Y<sub>2</sub>CF<sub>2</sub> [P-3m1], face: (0 0 1); r2SCAN; mean surface energy of the equilibrium shape: 0.63 J/m²; share of the equilibrium shape on its main form of face: 54 %; flatness of the equilibrium shape: 2.69; elongation of the equilibrium shape: 1; sphericity of the equilibrium shape: 0.73; formation energy of a 5 nm particle: -2.609 eV per atom
Rb<sub>2</sub>ZrO<sub>3</sub> [Cmcm]; r2SCAN; mean surface energy of the equilibrium shape: 0.47 J/m²; share of the equilibrium shape on its main form of face: 50 %; flatness of the equilibrium shape: 1.01; elongation of the equilibrium shape: 1.75; sphericity of the equilibrium shape: 0.89; formation energy of a 5 nm particle: -2.587 eV per atom
Zr<sub>2</sub>N<sub>2</sub>Te [P-3m1]; r2SCAN; mean surface energy of the equilibrium shape: 0.75 J/m²; flatness of the equilibrium shape: 1.17; elongation of the equilibrium shape: 1; sphericity of the equilibrium shape: 0.87; formation energy of a 5 nm particle: -1.538 eV per atom